Computed values

formula	symmetry	theory	shear elastic modulus [GPa]	elastic modulus (E) [GPa]
HgSc2Se4	P-3m1, No. 164	r²SCAN+rVV10	10	29